Calculated properties

r2SCAN predicts that tetragonal LaMgPt2Al [I-4m2, No. 119] has an absorption of a small sphere in water (400 to 700 nm) of 24 μm²/μm³ and an absorption of a small sphere in water (700 to 1350 nm) of 4.8 μm²/μm³.
r2SCAN predicts that orthorhombic MnFe2B4 [Immm, No. 71] has an absorption of a small sphere in water (400 to 700 nm) of 15 μm²/μm³ and an absorption of a small sphere in water (700 to 1350 nm) of 4.7 μm²/μm³.
r2SCAN predicts that hexagonal HfGe [P6_3/mmc, No. 194] has an absorption of a small sphere in water (400 to 700 nm) of 13 μm²/μm³ and an absorption of a small sphere in water (700 to 1350 nm) of 5.6 μm²/μm³.
r2SCAN predicts that monoclinic TiPdAu4 [C2/m, No. 12] has an absorption of a small sphere in water (400 to 700 nm) of 12 μm²/μm³ and an absorption of a small sphere in water (700 to 1350 nm) of 3.8 μm²/μm³.
r2SCAN predicts that trigonal LaScRuO6 [P312, No. 149] has an absorption of a small sphere in water (400 to 700 nm) of 14 μm²/μm³ and an absorption of a small sphere in water (700 to 1350 nm) of 2.0 μm²/μm³.
r2SCAN predicts that monoclinic Ba3Pt2Ag4 [C2/m, No. 12] has an absorption of a small sphere in water (400 to 700 nm) of 20 μm²/μm³ and an absorption of a small sphere in water (700 to 1350 nm) of 7.2 μm²/μm³.
r2SCAN gives tetragonal PdAuZn [I4mm, No. 107] an absorption of a small sphere in water (400 to 700 nm) of 28 μm²/μm³ and an absorption of a small sphere in water (700 to 1350 nm) of 2.9 μm²/μm³.
r2SCAN predicts that orthorhombic WFeIr2 [Pmmm, No. 47] has an absorption of a small sphere in water (400 to 700 nm) of 8.4 μm²/μm³ and an absorption of a small sphere in water (700 to 1350 nm) of 4.3 μm²/μm³.
r2SCAN+rVV10 gives orthorhombic Y5BiTe4 [Immm, No. 71] an absorption of a small sphere in water (400 to 700 nm) of 16 μm²/μm³ and an absorption of a small sphere in water (700 to 1350 nm) of 23 μm²/μm³.
r2SCAN gives triclinic Pd4Cu5Si [P-1, No. 2] an absorption of a small sphere in water (400 to 700 nm) of 20 μm²/μm³ and an absorption of a small sphere in water (700 to 1350 nm) of 4.5 μm²/μm³.
r2SCAN predicts that hexagonal YbMg2Cu9 [P6_3/mmc, No. 194] has an absorption of a small sphere in water (400 to 700 nm) of 23 μm²/μm³ and an absorption of a small sphere in water (700 to 1350 nm) of 1.9 μm²/μm³.
r2SCAN predicts that hexagonal Mg3IrAl3Si2 [P-62m, No. 189] has an absorption of a small sphere in water (400 to 700 nm) of 11 μm²/μm³ and an absorption of a small sphere in water (700 to 1350 nm) of 7.1 μm²/μm³.
r2SCAN predicts that orthorhombic ZrTiBi [Cmcm, No. 63] has an absorption of a small sphere in water (400 to 700 nm) of 13 μm²/μm³ and an absorption of a small sphere in water (700 to 1350 nm) of 4.8 μm²/μm³.
r2SCAN gives hexagonal U2ReSi3 [P6_3/mmc, No. 194] an absorption of a small sphere in water (400 to 700 nm) of 11 μm²/μm³ and an absorption of a small sphere in water (700 to 1350 nm) of 3.5 μm²/μm³.
r2SCAN gives tetragonal YInGa2 [P4/mmm, No. 123] an absorption of a small sphere in water (400 to 700 nm) of 11 μm²/μm³ and an absorption of a small sphere in water (700 to 1350 nm) of 3.5 μm²/μm³.
r2SCAN predicts that orthorhombic Pd3Ag [Imm2, No. 44] has an absorption of a small sphere in water (400 to 700 nm) of 19 μm²/μm³ and an absorption of a small sphere in water (700 to 1350 nm) of 4.5 μm²/μm³.
r2SCAN predicts that tetragonal Zr2NbCu [P4/mmm, No. 123] has an absorption of a small sphere in water (400 to 700 nm) of 16 μm²/μm³ and an absorption of a small sphere in water (700 to 1350 nm) of 4.3 μm²/μm³.
r2SCAN+rVV10 gives Sr3Ir [Cmcm] an absorption of a small sphere in water (400 to 700 nm) of 27 μm²/μm³ and an absorption of a small sphere in water (700 to 1350 nm) of 8.0 μm²/μm³.
r2SCAN gives MgRhIrZn [F-43m] an absorption of a small sphere in water (400 to 700 nm) of 24 μm²/μm³ and an absorption of a small sphere in water (700 to 1350 nm) of 4.4 μm²/μm³.
r2SCAN gives orthorhombic CaPd2SbH [Cmcm, No. 63] an absorption of a small sphere in water (400 to 700 nm) of 17 μm²/μm³ and an absorption of a small sphere in water (700 to 1350 nm) of 12 μm²/μm³.
r2SCAN predicts that hexagonal HfCr3Ge2 [P6_3/mmc, No. 194] has an absorption of a small sphere in water (400 to 700 nm) of 11 μm²/μm³ and an absorption of a small sphere in water (700 to 1350 nm) of 3.8 μm²/μm³.
r2SCAN predicts that orthorhombic Sr7Ge3N2 [Cmmm, No. 65] has an absorption of a small sphere in water (400 to 700 nm) of 14 μm²/μm³ and an absorption of a small sphere in water (700 to 1350 nm) of 3.6 μm²/μm³.
r2SCAN predicts that cubic Fe13Si3 [Pm-3m, No. 221] has an absorption of a small sphere in water (400 to 700 nm) of 15 μm²/μm³ and an absorption of a small sphere in water (700 to 1350 nm) of 5.7 μm²/μm³.
r2SCAN predicts that δ-NiIn [Pm-3m, No. 221] has an absorption of a small sphere in water (400 to 700 nm) of 18 μm²/μm³ and an absorption of a small sphere in water (700 to 1350 nm) of 11 μm²/μm³.